Computed values

With HSE06 hybrid DFT, we obtain for beta-germanium nitride [P63/m, hexagonal] (under +3.6% shear between [1-100] and [11-20]) a theoretical smallest direct gap of 3.805 eV, an energy relative to the unstrained cell of 4.032 meV/atom and a shear stress of 2.920 GPa. Calculations on C5H4N2Se2 [P21/m] (at 0.5 GPa) with rVV10 yield a volume of 11.7 Å³/atom. With r2SCAN meta-GGA, we obtain for ordered InGa0.5Al0.5O3 [Cm, monoclinic] (+1% isotropic strain within the (010) plane) a theoretical band gap of 2.35 eV. With HSE06 hybrid DFT, we obtain for B4NP2As [P3m1, trigonal] a volume of 10.7 Å³/atom. With r2SCAN+D3(BJ), we obtain for C16H8F6O6S2 [P-1, triclinic] (at a pressure of 1.5 GPa) (remark: doubtful) a mean electron mass of 2.18 m_e. With rev-vdW-DF2, we obtain for VWNbS6 [Cm] a density of 5.366 g/cm³, a mean distance to the nearest neighbour of 2.386 Å, a lattice constant a of 16.71 Å, a lattice constant b of 3.219 Å, a lattice constant c of 6.270 Å and a β of the conventional cell of 107.4 °. Calculations on AlIn3N3As [P3m1, trigonal] with DFT (PBEsol) yield an energy of formation of -0.15 eV/atom. Calculations on Ge2H6O2S [Cmcm, orthorhombic] with r2SCAN+D3(BJ) yield a volume of 13.9 Å³/atom. Calculations on Ga3In3P5As [P3m1, trigonal] (+2% [1-100] uniaxial strain) with WC yield a theoretical band gap of 0.40 eV. Calculations on ScSb2O4Cl [P4/mmm] with HSE06 hybrid DFT yield a theoretical band gap of 1.90 eV. With r2SCAN meta-GGA, we obtain for Sn2AgScSe4 [P-1, triclinic] (atomic ordering with P-1 symmetry) an energy of formation of -0.80 eV/atom. Calculations on CuAuCs2Te2 [C2/m, monoclinic] (in the Rb2AuCuTe2 lattice) with DFT (PBEsol) yield a theoretical band gap of 1.18 eV. With r2SCAN meta-GGA, we obtain for YAgPo2 [Imma, orthorhombic] a density of states within about 0.4 eV of the Fermi level of 0.158 states/eV per atom and an energy relative to the R-3m order of 38.77 meV/atom. Calculations on ordered In0.5Sc0.5N [Pmc21, orthorhombic] with r2SCAN meta-GGA yield a density of 5.193 g/cm³, a mean distance to the nearest neighbour of 2.119 Å, a lattice constant a of 3.555 Å, a lattice constant b of 6.128 Å, a lattice constant c of 5.514 Å and a mean distance from the Sc site to its 4 nearest neighbours of 2.108 Å. With PET-OMAD-S (machine-learned potential), we obtain for In2PdBr4Cl2 [I4/mmm, tetragonal] a volume of 26.4 Å³/atom. Calculations on a two-dimensional (2D) nanosheet of Ge2Bi2Te5 with HSE06 hybrid DFT yield a theoretical band gap of 1.26 eV. Calculations on Mg2Ge5ZnO8 [P4mm, tetragonal] (at a pressure of 1.5 GPa) with HSE06 hybrid DFT yield a theoretical smallest direct gap of 1.931 eV and a median energy of the optical transitions of 6.815 eV. Calculations on TaSiCSn [Pmm2, orthorhombic] with DFT-LDA (remark: doubtful: it includes the strain energy of another functional's geometry) yield an energy of formation of 0.77 eV/atom. With LDA (VWN), we obtain for ZrNi5Ag2 [I4/mmm] a density of states within about 0.2 eV of the Fermi level of 0.588 states/eV per atom. Calculations on SnZrSe4 [Imm2, orthorhombic] with HSE06 hybrid DFT yield a theoretical smallest direct gap of 1.309 eV. Calculations on ZnCu2Ag6 [Fmmm, orthorhombic] with HSE12s yield a theoretical band gap of 0.00 eV. Calculations on Rh7Sn3 [C2/m] (at 3 GPa) with DFT (PBEsol) yield a theoretical band gap of 0.00 eV. With DFT (PBEsol), we obtain for Ag3Zn3La2Sr [P-62m, hexagonal] a density of states within about 0.2 eV of the Fermi level of 0.745 states/eV per atom. With mTASK, we obtain for cubic double perovskite NbCrSr2O6 (FM state) a largest spin moment on one atom of 3.004 μB. With r2SCAN meta-GGA, we obtain for LaCoIn6 [P4/mmm] a volume of 24.2 Å³/atom. Calculations on Co3SmB [Pm-3m, cubic] (in the SmRh3B lattice) with DFT (PBEsol) yield a density of states within about 0.2 eV of the Fermi level of 3.470 states/eV per atom, a spin polarisation near the Fermi level of 65.93 % and a largest spin moment on one atom of 5.151 μB. With DFT (PBEsol), we obtain for Pd3Mg [I4/mmm] a volume of 14.9 Å³/atom. Calculations on Hf3PN [Cmcm, orthorhombic] with HSE06 hybrid DFT yield a volume of 15.4 Å³/atom. With r2SCAN+D3(BJ), we obtain for CH6BF4N3 [R3m] (at 2 GPa) a mean electron mass of 2.18 m_e. Calculations on orthorhombic BeSiN2 [Pna21] (+0.75% biaxial strain in the (001) plane) with rSCAN yield a mean electron mass of 0.48 m_e. With PET-OMAD-S (machine-learned potential), we obtain for ordered HgSnS0.5Te1.5 [Pmmm, orthorhombic] a bulk modulus of 51 GPa. Calculations on kyanite (Al2SiO5) [P-1, triclinic] with PBE0@PBE yield a theoretical band gap of 8.48 eV. Experimentally, it has a band gap of 9.4 eV (kyanite, 300 K, normal-incidence specular reflectance).